We ran SevenNet-l3i5 (machine-learned potential) on ordered Ba$_{0.25}$Sr$_{0.25}$Ca$_{0.5}$Se$_{2}$ (No. 89) and found that its incompressibility is 38 GPa. We ran HSE12s on the Au-Cu-Ag compound AuCu$_{2}$Ag (No. 123) and found that its incompressibility is 112 GPa. When NOSb (No. 24) is calculated with SevenNet-l3i5 (machine-learned potential), the incompressibility is 22 GPa. When the V-Ru compound V$_{5}$Ru$_{3}$ (No. 123) is calculated with DFT (r2SCAN), the incompressibility is 257 GPa.